Task: estimate the PBEsol ΔSCF on r2SCAN+rVV10 geometries result for a C atom (in a molecule with no bond to the surface; bonded to 2 H, O and C; one of 3 alike) of intact adsorbed (3-aminopropyl)triethoxysilane on SiO2 (amorphous, Si-CH3 coverage 4.1 nm⁻²) (surface coverage 0.69 nm⁻²) (remark: not checked against measurements; one small patch, and a learned potential made the glass).
Answer: core-level C 1s binding-energy shift (relative to C bonded to 2 H, O and C in gaseous APTES) -0.35 eV